Computed values

formula  symmetry  method  calculated minimum direct band gap [eV]  calculated electronic band gap E$_{g}$ with SOC included [eV]
Cu2BeGeS4  I-4  HSE06  2.33  2.19